cubic Ni2B (dinickel boride) (space group Fm-3m, No. 225), (311) surface, 8.7 Å slab
functional: r²SCAN+rVV10
surface energy σ: 3.01 J/m^2

MgCN2 (space group R-3m), W substituting for Mg, 1 in 13
functional: LC-ωPBE
net spin magnetic moment per cell: 2 Bohr magnetons
largest local magnetic moment (spin contribution): 1.709 Bohr magnetons